Computed values

When MgIr4 (I4/m) is calculated with r2SCAN, the calculated band gap is 0.00 eV.